DFT results

Tl4HClBr2 (P2/m) was studied in DFT (PBEsol), where its lowest q = 0 optical phonon frequency ν_opt (minus sign if imaginary) equals -156.8 cm^-1, its mean high-frequency relative permittivity equals 6.480 and its polarization-averaged long-wavelength refractive index equals 2.546.
Within DFT (PBEsol), Ga7AlN4P4 (P3m1) is found to have an average volume per atom of 15.5 A^3/atom.
Within r2SCAN meta-GGA, LiScPdGe (P4222) is found to have a ΔHf of -0.48 eV per atom.
Within MACE-MPA-0 (machine-learned potential), ErSc2Ga4 (I4/mmm) is found to have an average volume per atom of 20.0 A^3/atom.
KLi2InF6 (R-3) was studied in HSE06 hybrid DFT, where its calculated band gap equals 7.75 eV.
Within DFT-LDA, LiZrRhSn (F-43m) is found to have a bulk modulus B0 of 147 GPa.
BaRuPtO6 (P-31m) was studied in r2SCAN meta-GGA, where its average volume per atom equals 15.1 A^3/atom.
Within PBEsol+D3, MgSnO2 (Pmn21) (in the CdSnO2 lattice) (remark: doubtful) is found to have an average electron effective mass of 0.59 mₑ.